Simulation summary

When Br12 C2 Rb1 Y6 (P-1) is calculated with r2SCAN+rVV10, the mean Bader basin volume (Rb) is 31.9 Å³, the mean Bader basin volume (Y) is 15.2 Å³, the mean Bader basin volume (C) is 15.3 Å³ and the mean Bader basin volume (Br) is 38.0 Å³.
When Ca5Mg4Ga (P4/mmm) is calculated with r2SCAN meta-GGA, the mean Bader basin volume (Ca) is 17.6 Å³, the mean Bader basin volume (Mg) is 42.1 Å³ and the mean Bader basin volume (Ga) is 40.9 Å³.
We ran r2SCAN meta-GGA on Co6 Fe1 Mo1 (P4/mmm) and found that its mean Bader basin volume (Mo) is 12.9 Å³, its mean Bader basin volume (Fe) is 10.3 Å³ and its mean Bader basin volume (Co) is 11.1 Å³.
We ran r2SCAN+rVV10 on Cl2 Pt1 Te1 (P2_1/m) and found that its mean Bader basin volume (Pt) is 21.7 Å³, its mean Bader basin volume (Te) is 23.7 Å³ and its mean Bader basin volume (Cl) is 27.8 Å³.
When C14H12CuN8S2 (C2/c) is calculated with r2SCAN+rVV10, the mean Bader basin volume (Cu) is 10.0 Å³, the mean Bader basin volume (C) is 9.6 Å³, the mean Bader basin volume (N) is 14.5 Å³, the mean Bader basin volume (H) is 6.1 Å³ and the mean Bader basin volume (S) is 29.2 Å³.
When Nb6 V1 W5 (Immm) is calculated with r2SCAN meta-GGA, the mean Bader basin volume (Nb) is 14.9 Å³, the mean Bader basin volume (V) is 12.6 Å³ and the mean Bader basin volume (W) is 19.8 Å³.
We ran r2SCAN+rVV10 on Ca1 K2 Pb1 Sb2 (Ibam) and found that its mean Bader basin volume (K) is 26.1 Å³, its mean Bader basin volume (Ca) is 16.6 Å³, its mean Bader basin volume (Pb) is 34.2 Å³ and its mean Bader basin volume (Sb) is 62.2 Å³.
We ran r2SCAN meta-GGA on Cr3 Fe2 V4 (P-3m1) and found that its mean Bader basin volume (V) is 11.2 Å³, its mean Bader basin volume (Cr) is 13.4 Å³ and its mean Bader basin volume (Fe) is 15.0 Å³.
When As1 Pt3 Sr1 (P4mm) is calculated with r2SCAN meta-GGA, the mean Bader basin volume (Sr) is 16.8 Å³, the mean Bader basin volume (Pt) is 21.3 Å³ and the mean Bader basin volume (As) is 16.1 Å³.
We ran r2SCAN meta-GGA on Ti6InAl (P-6m2) and found that its mean Bader basin volume (Ti) is 15.0 Å³, its mean Bader basin volume (In) is 26.1 Å³ and its mean Bader basin volume (Al) is 22.6 Å³.
When La2 Se4 Zn1 (P2_1/m) is calculated with r2SCAN+rVV10, the mean Bader basin volume (La) is 22.0 Å³, the mean Bader basin volume (Zn) is 13.2 Å³ and the mean Bader basin volume (Se) is 31.7 Å³.
When Bi1 Gd1 O8 Sr4 (P2/m) is calculated with r2SCAN meta-GGA, the mean Bader basin volume (Sr) is 17.0 Å³, the mean Bader basin volume (Gd) is 14.6 Å³, the mean Bader basin volume (Bi) is 14.1 Å³ and the mean Bader basin volume (O) is 15.9 Å³.
When Ba1 Ge2 Pt1 (Cmcm) is calculated with r2SCAN meta-GGA, the mean Bader basin volume (Ba) is 26.9 Å³, the mean Bader basin volume (Pt) is 23.9 Å³ and the mean Bader basin volume (Ge) is 21.5 Å³.
When LaSc5Al3 (P63/mcm) is calculated with r2SCAN meta-GGA, the mean Bader basin volume (La) is 25.6 Å³, the mean Bader basin volume (Sc) is 14.4 Å³ and the mean Bader basin volume (Al) is 35.4 Å³.
We ran r2SCAN meta-GGA on Mg1 Ru1 Sc1 Zr1 (P4mm) and found that its mean Bader basin volume (Sc) is 12.9 Å³, its mean Bader basin volume (Mg) is 12.7 Å³, its mean Bader basin volume (Zr) is 25.6 Å³ and its mean Bader basin volume (Ru) is 28.7 Å³.
When In1 Pa1 Pd6 (P4/mmm) is calculated with r2SCAN meta-GGA, the mean Bader basin volume (Pa) is 17.4 Å³, the mean Bader basin volume (Pd) is 16.8 Å³ and the mean Bader basin volume (In) is 15.6 Å³.
When K5 Pa1 S5 (C2/m) is calculated with r2SCAN+rVV10, the mean Bader basin volume (K) is 21.8 Å³, the mean Bader basin volume (Pa) is 19.8 Å³ and the mean Bader basin volume (S) is 37.3 Å³.
When Ti2MnRh9 (P4/mmm) is calculated with r2SCAN meta-GGA, the mean Bader basin volume (Ti) is 8.8 Å³, the mean Bader basin volume (Mn) is 9.9 Å³ and the mean Bader basin volume (Rh) is 15.4 Å³.
We ran r2SCAN meta-GGA on Ag1 O7 Y4 (C2/m) and found that its mean Bader basin volume (Ag) is 15.8 Å³, its mean Bader basin volume (Y) is 12.7 Å³ and its mean Bader basin volume (O) is 13.7 Å³.
When Mg2 Pd1 Si1 (P6_3/mmc) is calculated with r2SCAN meta-GGA, the mean Bader basin volume (Mg) is 6.5 Å³, the mean Bader basin volume (Pd) is 32.2 Å³ and the mean Bader basin volume (Si) is 23.2 Å³.
When W8Mo2Fe (C2/m) is calculated with r2SCAN meta-GGA, the mean Bader basin volume (W) is 16.2 Å³, the mean Bader basin volume (Mo) is 14.8 Å³ and the mean Bader basin volume (Fe) is 12.0 Å³.
We ran r2SCAN+rVV10 on C12H16CaCl2N4O4 (C2/c) and found that its mean Bader basin volume (Ca) is 12.4 Å³, its mean Bader basin volume (C) is 9.1 Å³, its mean Bader basin volume (O) is 18.9 Å³, its mean Bader basin volume (N) is 16.0 Å³, its mean Bader basin volume (H) is 4.4 Å³ and its mean Bader basin volume (Cl) is 34.9 Å³.
When Ir2 Mn1 Ni1 (I4/mmm) is calculated with r2SCAN meta-GGA, the mean Bader basin volume (Mn) is 9.2 Å³, the mean Bader basin volume (Ni) is 10.1 Å³ and the mean Bader basin volume (Ir) is 16.5 Å³.
We ran r2SCAN meta-GGA on F6 Ge1 K2 Zn1 (R-3) and found that its mean Bader basin volume (K) is 19.0 Å³, its mean Bader basin volume (Zn) is 8.4 Å³, its mean Bader basin volume (Ge) is 13.3 Å³ and its mean Bader basin volume (F) is 14.8 Å³.